intermetallic TaNb$_4$Mo (Cmmm, no. 65) | PET-OMAD-S (machine-learned potential) | frequency of the lowest Γ-point optical mode (negative values denote imaginary frequencies): 108.0 1/cm
AlInSeTe$_3$Zn (P1, no. 1) | DFT (PBEsol) | frequency of the lowest Γ-point optical mode (negative values denote imaginary frequencies): 56.63 1/cm